Simulation summary

At the PBEsol level, the (0001) face of trigonal Au3Mg2 in P-3m1 (slab thickness = 5.6 Å) shows a work function of 3.86 eV.